Simulation summary

Within rev-vdW-DF2 with HSE06 band edges, a Mg-on-As substitution (Mg(As)) in monoclinic As2Se3 (P2_1/c) (Wyckoff site 4e with 3 Se neighbors at an average distance of 2.42 Å, chemical potentials set to those of the pure elements) (remark: not checked against measurements) is found to have a formation energy for EF in the middle of the band gap of -1.29 eV and an equilibrium charge state for a mid-gap Fermi level of -1 e.
Within HSE06-D3(BJ)//r2SCAN+rVV10 with a CCSD(T) cluster correction, the etch step (*N)2(*NH)SiBr + HF(g) + H2O(g) → (*N)2SiBrF···*NH2 + H2O(g) (HF adding across the Si-N back bond (to *NH), with H2O as the proton's relay) on β-Si3N4(0001) with NH2 and NH coverages of 6.0 and 6.0 nm⁻² (lateral cell size: 1.50 nm²) (remark: not checked against measurements) is found to have a combined adsorption energy E_ads of both molecules in the pre-reaction complex (negative if favourable) of -1.03 eV.
The band of the Si-O stretch of OH bonded to Hf and Si (mixed with the motion of the slab's own bonds; one mode per cell) at the reacting site before the step Hf-O-H* + SiH3(NiPr2) → Hf-O-SiH3* + HNiPr2 (earlier: HfCl4 binds at O-H and loses Cl as HCl, then H2O replaces the grafted group's Cl with OH, releasing HCl (three times)) on α-cristobalite SiO2(101) with 4.9 single silanols per nm² (1.6 nm² cell) was studied in PBEsol, where its average bond length for the stretching mode equals 1.679 Å.
Within transition-state theory on r2SCAN+rVV10, the reaction P-O + H2 → P-H + H-O of one molecule with one P-O bond in phosphosilicate glass (PSG) with P:Si = 1:8 (Si32P4O74 model) (one site selected for a low-lying product, d(P–O) = 1.58 Å, ∠P–O–Si = 147°, attacked P with 4 O neighbors, leaving O with 1 P and 1 Si) (remark: not checked against measurements; the glass is a bond-switching model; the highest of 2 saddles; the H passes by way of another atom; a higher saddle may lie on the way; no tunnelling or back reaction) is found to have a log10 prefactor (s⁻¹, incl. ZPE term, 900 °C) of 11.6.